DFT results

[SCAN] TiAl₂Si in Cmcm, on the lattice of ZrAl2Si: density of states within about 0.2 eV of the Fermi level = 0.311 states/eV per atom
[GGA-PBEsol] V2Co3 in I4/mmm, at 8 GPa: density of states within about 0.2 eV of the Fermi level = 0.953 states/eV per atom, spin polarisation near the Fermi level = -18.54 %, largest spin moment on one atom = 1.097 μB
[HSE06 hybrid DFT] Cu3SbSe4 in I-42m: density of states within about 0.2 eV of the Fermi level = 0.059 states/eV per atom
[r2SCAN meta-GGA] niobium monoselenide (NbSe) in P6̄m2, on the lattice of NbS: density of states within about 0.2 eV of the Fermi level = 0.526 states/eV per atom, mean Fermi velocity = 5.978 10⁵ m/s
[WC] D019 titanium trialuminide: density of states within about 0.2 eV of the Fermi level = 0.620 states/eV per atom
[MS2] ZrFe₂Ga in Fm3̄m, on the lattice of TiFe2Ga: density of states within about 0.2 eV of the Fermi level = 1.012 states/eV per atom, mean Fermi velocity = 2.357 10⁵ m/s, spin polarisation near the Fermi level = -51.01 %, largest spin moment on one atom = 0.329 μB
[GGA-PBEsol] HgInBiSe in R3m: density of states within about 0.2 eV of the Fermi level = 0.124 states/eV per atom
[v2-sregTM] CaMnSn in P4/nmm, on the lattice of CaRhSn: density of states within about 0.2 eV of the Fermi level = 0.733 states/eV per atom, spin polarisation near the Fermi level = -19.43 %, largest spin moment on one atom = 3.658 μB
[HSE06 hybrid DFT] Ti₂Ag in I4/mmm: density of states within about 0.2 eV of the Fermi level = 0.377 states/eV per atom, mean Fermi velocity = 5.453 10⁵ m/s
[r2SCAN meta-GGA] MoRh in P2/m, on the lattice of NbRh: density of states within about 0.2 eV of the Fermi level = 0.796 states/eV per atom
[M06-SX] Mg6SnAl in P4/mmm (remark: doubtful: the k-mesh, or the interpolation on it, may be too coarse): density of states within about 0.2 eV of the Fermi level = 0.319 states/eV per atom
[HISS+SOC] Pt4Si3Ge in Pm, -2% uniaxial strain along [001]: density of states within about 0.2 eV of the Fermi level = 0.189 states/eV per atom, energy relative to the unstrained cell = 3.862 meV/atom, uniaxial stress, positive in tension = -4.167 GPa
[r2SCAN meta-GGA] Zr2InMg in P4/mmm, on the lattice of Zr2InAl: density of states within about 0.2 eV of the Fermi level = 0.793 states/eV per atom, mean Fermi velocity = 3.462 10⁵ m/s, Drude plasma energy (mean over directions) = 4.181 eV, Drude plasma energy (in the basal plane) = 4.719 eV, Drude plasma energy (along c) = 2.811 eV, resistivity times mean free path, ρλ (mean over directions) = 12.26 10⁻¹⁶ Ω m²
[BEEF-vdW] MnGaGe in P4/nmm, -2.4% uniaxial strain along [100], other dimensions held: density of states within about 0.2 eV of the Fermi level = 0.512 states/eV per atom, spin polarisation near the Fermi level = 13.17 %, largest spin moment on one atom = 2.236 μB; vs observed: unstrained MnGaGe (Cu2Sb type, P4/nmm): ordered moment = 1.66 μB (for Mn, M(I) site)
[WC] Hf₂MoSb in P4/mmm: density of states within about 0.2 eV of the Fermi level = 0.703 states/eV per atom, mean Fermi velocity = 4.188 10⁵ m/s
[HSE06 hybrid DFT] Li₃Cu in Fm3̄m: density of states within about 0.2 eV of the Fermi level = 0.332 states/eV per atom, mean Fermi velocity = 8.407 10⁵ m/s